DFT results

1. Ni (001)/MgTiO3 (10−14) (ilmenite structure): r²SCAN+rVV10 (remark: this method failed a lab check: a work of adhesion's change between two substrates) work of separation 1.61 J/m², work of adhesion (at most twice the metal's surface energy) 1.61 J/m², contact angle 117 degrees
2. TiN (100) deposited on SiC (110) (F-43m): r²SCAN+rVV10 (remark: this method failed a lab check: work of separation) work of separation 2.47 J/m²
3. Os (10-10) deposited on Si (100): r²SCAN+rVV10 (remark: this method failed a lab check: work of separation) work of separation 4.46 J/m²
4. bilayer Nb2Te6I: r²SCAN+rVV10 (remark: this method failed a lab check: work of separation) work of separation 0.309 J/m²
5. NbRh3 (100) deposited on GaSb (100): r²SCAN+rVV10 (remark: this method failed a lab check: work of separation) work of separation 3.35 J/m²
6. Co2Si (001) deposited on AlSb (110): r²SCAN+rVV10 (remark: this method failed a lab check: work of separation) work of separation 2.44 J/m²
7. Xe (110) deposited on Ca2Si (011): r²SCAN+rVV10 work of separation 0.135 J/m², shortest distance across 3.47 Å, interface dipole -0.512 eV
8. BaF2 (111) deposited on rhombohedral Ga2O3 (0001): r²SCAN+rVV10 work of separation 0.821 J/m², shortest distance across 1.95 Å, interface dipole -1.27 eV
9. NaCl (110) deposited on CdZnTe2 (100) [zincblende (110)], coincidence cell 2: r²SCAN+rVV10 work of separation 0.207 J/m², shortest distance across 2.77 Å, interface dipole -0.467 eV
10. CaAl4O7 (11-1) deposited on InSb (110): r²SCAN+rVV10 work of separation 0.615 J/m², shortest distance across 2.02 Å, interface dipole 0.159 eV
11. Fm-3m Ar(111) on C2221 Y3TaO7(110): r²SCAN+rVV10 work of separation 0.188 J/m², shortest distance across 3.14 Å, interface dipole -0.626 eV
12. tetragonal GeO2 (100) deposited on MgH2 (100): r²SCAN+rVV10 work of separation 2.53 J/m², shortest distance across 1.69 Å, interface dipole 1.92 eV